DFT results

formula  symmetry  method  result
tetragonal Ba₂ZnN₂ (barium zinc nitride)  I4/mmm, #139  r2SCAN  one-dimensional rms displacement of Ba atoms at 0 K 0.040 Å; one-dimensional rms displacement of Zn atoms at 0 K 0.046 Å; one-dimensional rms displacement of N atoms at 0 K 0.072 Å
triclinic Li₂Cs₂GeO₄  P1̄, #2  r2SCAN  one-dimensional rms displacement of Cs atoms at 0 K 0.047 Å; one-dimensional rms displacement of Li atoms at 0 K 0.081 Å; one-dimensional rms displacement of Ge atoms at 0 K 0.039 Å; one-dimensional rms displacement of O atoms at 0 K 0.065 Å